{"compound": "α-cristobalite SiO2(101) with 4.9 single silanols per nm²", "system": "band of the O-H stretch of OH bonded to Si (one mode per cell) at the reacting site before the step O-SiMe3* + HfCl4 → O-HfCl3* + SiMe3Cl (earlier: SiMe3(NMe2) binds at O-H and loses NMe2 as HNMe2), 1.6 nm² cell", "method": "r2SCAN+rVV10", "d_avg of the bonds involved in the stretching mode [Å]": 0.963, "Cartesian spring constant between the bonded atoms along the internuclear axis [eV/Å²]": 48.9}
{"compound": "CH3OH* dissociation to CH2OH* + H* on O/Rh(111) with 11.9 O atoms/nm²", "system": "1.01 nm² of surface per periodic cell", "method": "harmonic transition-state theory on RPBE//rev-vdW-DF2", "remark": "the barrier may be too high, as the path starts above the reactants' lowest state", "log₁₀ of the forward rate constant k_f (s⁻¹) at 200 °C": 1.4, "log₁₀ of the forward rate constant k_f (s⁻¹) at 300 °C": 3.4, "log₁₀ of the forward rate constant k_f (s⁻¹) at 400 °C": 4.9}
{"compound": "bare β-Ga2O3(010)", "system": "C atom (in CH3AlCl; bonded to 3 H and Al) of reacted AlMe2Cl (split into CH3AlCl (on Ga and O) and CH3 (on Ga)), coverage 0.73 per nm²", "method": "r2SCAN on r2SCAN+rVV10 geometries", "remark": "the surface is metastable, as it has a lower form; other products may be lower", "ground-state Bader charge of C [e]": -0.78, "final-state Bader charge of C, including the core-hole charge [e]": -1.40, "extra electrons in the adsorbate's Bader volumes with the core hole relative to the ground state (overestimate of charge transfer)": 0.13}
{"compound": "NiCp(NO) adsorbed on Al/Ni-terminated NiAl(110) precovered with 2.1 CH3CH(CH2)CH3 per nm²", "system": "0.94 nm² of surface per periodic cell", "method": "rev-vdW-DF2", "net adsorbate charge (Bader partitioning of the electron density) [e]": -1.67, "work function shift upon adsorption [eV]": -0.37, "top harmonic vibrational frequency of the adsorbed species [cm^-1]": 3157}
{"compound": "silicon-rich hydrogenated amorphous silicon nitride (SiN:H) with 13% H (modelled as Si52N56H16)", "system": "reaction Si-N + HBr → Si-Br + H-N of one molecule with one Si-N bond, at one 1.78 Å bond picked for a low transition state, with the attacked Si bonded to 3 N and 1 Si, and the leaving N to 3 Si at angles of 103° and 113° to the bond", "method": "r2SCAN+rVV10", "remark": "the glass is a bond-switching model; the attacked bond doesn't fully break", "calculated E_g(Γ) at the transition state [eV]": 2.46, "calculated Γ-point band gap of the product supercell [eV]": 2.46}
{"compound": "amorphous Ga-Zn oxide (Ga:Zn = 2:1)", "system": "24 Zn atoms, defect-free, quenched sample 5", "method": "HSE06 on r2SCAN geometries", "remark": "such values missed their lab check; a learned potential made the glass", "⁶⁷Zn C_Q magnitude averaged over all sites [MHz]": 24.0, "average absolute nuclear quadrupole coupling constant (C_Q) of ⁶⁷Zn for the 20 sites with 4-fold oxygen coordination [MHz]": 24.1, "average absolute nuclear quadrupole coupling constant (C_Q) of ⁶⁷Zn for the 3 sites with 5-fold oxygen coordination [MHz]": 23.8}
{"compound": "SiOₓ (amorphous, x = 1.5, cell formula Si44O66)", "system": "reaction Si-Si + HCl → Si-Cl + H-Si of one molecule with one Si-Si bond, scission of a representative 2.33 Å Si–Si bond, attacked end attached to 3 O and 1 Si, leaving end to 1 O and 3 Si at 104°, 108° and 114° relative to the scissile bond", "method": "PBE0-D3(BJ) on r2SCAN+rVV10 geometries", "remark": "the glass is a bond-switching model", "calculated electronic gap of the cell at k = 0 before the gas molecule enters [eV]": 4.65, "calculated HOMO–LUMO gap of the reactant-complex cell at Γ [eV]": 4.63, "calculated E_g(Γ) at the transition state [eV]": 4.51, "calculated Γ-point band gap of the product supercell [eV]": 4.68}
{"compound": "O-deficient site (V_O) with added H close to the a-HfO2/a-Al2O3 interface", "system": "at a depth of 1.9 Å in amorphous HfO2 from interface 1", "method": "DFT (r2SCAN)", "remark": "one site in one model; the defect moves or rebonds away from this site; a lower structure may be missing; not checked against measurements", "DFT reaction energy of passivation against H2 molecules, E_F at mid-gap in amorphous HfO2 (negative values exothermic) [eV]": 0.95}